Simulation summary

Calculations on H substituting for one Mo atom 2.3 Å beneath the stepped Mo(321) surface (vacancy formation included, H at the side of the vacancy) with r²SCAN+rVV10 on rescaled rev-vdW-DF2 geometries (remark: the same calculation in rev-vdW-DF2 missed its lab check on pure metals; metastable, as a structure with a displaced host atom lies over 1 eV lower) yield a substitution energy (H taken from gaseous ½ H2, Mo returned to solid Mo) of 2.75 eV and a segregation energy (from the like site 4.0 Å deep, negative if this site is favored) of 0.05 eV.
With RPBE on rescaled rev-vdW-DF2 geometries, we obtain for Ti in place of one Al atom in the top plane of the Al-terminated NiAl(100) surface (remark: the same calculation in rev-vdW-DF2 missed its lab check on pure metals; the clean slab may be magnetic) a substitution energy (Ti taken from solid Ti, Al returned to solid Al) of 0.30 eV.
Calculations on Sc in place of one Rh atom in the top plane of the Rh(100) surface with BEEF-vdW on rescaled rev-vdW-DF2 geometries (remark: the same calculation in rev-vdW-DF2 missed its lab check on pure metals) yield a substitution energy (Sc taken from solid Sc, Rh returned to solid Rh) of -2.59 eV and a segregation energy (from the like site 3.7 Å deep, negative if this site is favored) of -0.58 eV.
With BEEF-vdW on rescaled rev-vdW-DF2 geometries, we obtain for a single Sc_Si defect 0.4 Å beneath the Si-terminated ZrSi₂(021) surface (axes labelled so that c < a < b) (remark: the same calculation in rev-vdW-DF2 missed its lab check on pure metals; run without spin, though it may be magnetic) a substitution energy (Sc taken from solid Sc, Si returned to solid Si) of 0.43 eV and a segregation energy (from the like site 5.3 Å deep, negative if this site is favored) of -1.07 eV.
With RPBE on rescaled rev-vdW-DF2 geometries, we obtain for Sc in place of one Cu atom in the top plane of the Cu(110) surface (remark: the same calculation in rev-vdW-DF2 missed its lab check on pure metals) a substitution energy (Sc taken from solid Sc, Cu returned to solid Cu) of -0.50 eV and a segregation energy (from the like site 3.7 Å deep, negative if this site is favored) of -0.37 eV.
With RPBE on r²SCAN geometries, we obtain for Si on Ni's site in amorphous Ni50Ta50 (mean over sites) (remark: not checked against measurements; a learned potential made the glass; only 2 sites gave a value) a substitution energy (against bulk Si and bulk Ni) of -0.71 eV.
With BEEF-vdW on rescaled rev-vdW-DF2 geometries, we obtain for a single Ni_Sc defect 4.8 Å beneath the Sc-terminated ScSi(010) surface (axes labelled so that c < a < b) (remark: the same calculation in rev-vdW-DF2 missed its lab check on pure metals) a substitution energy (Ni taken from ferromagnetic solid Ni, Sc returned to solid Sc) of 2.19 eV.
With rev-vdW-DF2, we obtain for Nb in place of one Si atom 5.1 Å below the Si-terminated C49-TiSi2(021) surface (axes a < c < b) (remark: this method missed its lab check on pure metals; the real surface would probably be partly covered by its own adatoms) a substitution energy (Nb taken from solid Nb, Si returned to solid Si) of 2.14 eV.